Computed values

Co4NiPtAl6 (C2/m)
functional: DFT (PBEsol)
formation energy referenced to the Cmmm phases of Co2PtAl3 and Co2NiAl3: 4.055 meV/atom
polycrystalline Poisson's ratio ν (Hill average): 0.287
longitudinal sound velocity vl (polycrystalline): 6.410 km s⁻¹
transverse sound velocity vt of the polycrystalline aggregate: 3.501 km s⁻¹
Debye temperature (elastic): 508.7 K